{"formula": "fluorinated (001)-oriented m-HfO2 slab with 7.6 bridge-bonded F atoms per nm²", "case": "surface Hf atom (bonded to 4 O and 2 F, and to O of the adsorbate; 1.0 Å below the adsorbate-free surface's top heavy atom) beside intact adsorbed H2O, coverage 0.95 per nm²", "xc": "HSE06 ΔSCF on r2SCAN+rVV10 geometries", "remark": "its lab check passed, but had no case like this; one of several forms of this termination; the surface is metastable, as it has a lower form; less sure for a transition metal in a compound", "binding energy offset of the hafnium 4f7/2 photoemission peak from the substrate's own peak [eV]": 0.20}